NaYRuH6 (space group F-43m), Co on Ru's site by r²SCAN with HSE06 band edges (remark: further charges may be stable) → E(+1/0) - E_VBM 3.12 eV, E_CBM - E(+1/0) 0.83 eV, E(0/−1) - E_VBM 3.30 eV, E_CBM - E(0/−1) 0.65 eV
BaHfN2 (space group P4/nmm, no. 129), K_{Ba} defect by DD-RSH-CAM → E(0/−1) - E_VBM 0.26 eV, E_CBM - E(0/−1) 2.35 eV
HfZrO4 (space group Pc), interstitial H next to interstitial H, an ordered alloy by HSE → E(+2/0) - E_VBM 3.80 eV, E_CBM - E(+2/0) 1.78 eV, E(0/−2) - E_VBM 3.97 eV, E_CBM - E(0/−2) 1.61 eV
BiIn2GaS6 (space group P21/m, no. 11), Mg_{Ga} defect by HSE → E(+1/−1) - E_VBM 0.57 eV, E_CBM - E(+1/−1) 2.15 eV
monoclinic hafnia, Ta_{Hf}–C_{O} pair by PBE0 → E(+4/+3) - E_VBM 2.82 eV, E(+3/+2) - E_VBM 2.89 eV, E(+2/−1) - E_VBM 3.04 eV, E(−1/−2) - E_VBM 5.93 eV
carbon (C) (space group Fd-3m, no. 227), O_{C}–Ge_{C} pair by HSE → E(−1/−2) - E_VBM 4.51 eV, E_CBM - E(−1/−2) 0.80 eV
NbO(AsO4) (space group P4/n, no. 85), H_{i} defect by DD-RSH-CAM → E(+1/0) - E_VBM 4.47 eV, E_CBM - E(+1/0) 1.86 eV, E(0/−1) - E_VBM 5.76 eV, E_CBM - E(0/−1) 0.57 eV
SrSi6N8 (space group Imm2, no. 44), Va_{N} defect, Wyckoff position 4c at (0.21, 0, 0.56) by HSE (remark: further charges may be stable) → E(+2/+1) - E_VBM 0.12 eV, E_CBM - E(+2/+1) 4.33 eV, E(+1/0) - E_VBM 3.41 eV, E_CBM - E(+1/0) 1.04 eV, E(0/−1) - E_VBM 3.74 eV, E_CBM - E(0/−1) 0.71 eV
Sr9Cu2Zn4O14 (space group C2/m, no. 12), Li_{Zn} defect, lattice site 4i, frac. coords [0.39, 0, 0.8] by r²SCAN with HSE06 band edges (remark: further charges may be stable) → E(0/−1) - E_VBM 0.89 eV, E_CBM - E(0/−1) 2.75 eV
half-Heusler zirconium nickel tin, Ga_{Sn} defect by r²SCAN with HSE06 band edges → E(0/−1) - E_VBM 0.03 eV, E_CBM - E(0/−1) 0.55 eV
In2Si2O7 (space group C2/m), In vacancy by r²SCAN with HSE06 band edges → E(−2/−3) - E_VBM 3.10 eV, E_CBM - E(−2/−3) 1.61 eV
reidite (zirconium orthosilicate) (space group I41/a, no. 88), F_{O} defect by HSE (remark: further charges may be stable) → E(+1/0) - E_VBM 5.21 eV, E_CBM - E(+1/0) 0.77 eV
ordered Ba1.5Sr0.5ZnWO6 (space group R3m, no. 160), Va_{W} defect, at (0, 0, 0.87), Wyckoff 3a by HSE → E(+4/+3) - E_VBM 0.48 eV, E_CBM - E(+4/+3) 4.01 eV, E(+3/+2) - E_VBM 1.66 eV, E_CBM - E(+3/+2) 2.82 eV, E(+2/+1) - E_VBM 1.89 eV, E_CBM - E(+2/+1) 2.59 eV
BaGa4O7 (space group Pmn21, no. 31), Ni_{Ga} defect, crystallographic site 4b, atomic coordinates (0.25, 0.19, 0.48) by HSE (remark: further charges may be stable) → E(+2/0) - E_VBM 0.39 eV, E_CBM - E(+2/0) 4.19 eV, E(0/−1) - E_VBM 2.35 eV, E_CBM - E(0/−1) 2.23 eV
BeSiAsP (space group I212121, no. 24), C_{P} defect by HSE → E(0/−1) - E_VBM 0.07 eV, E_CBM - E(0/−1) 1.46 eV
AgZnInSe3 (space group Cm), Se vacancy, site 2a at 0.5 0 0.27 by HSE (remark: further charges may be stable) → E(+2/0) - E_VBM 0.17 eV, E_CBM - E(+2/0) 0.78 eV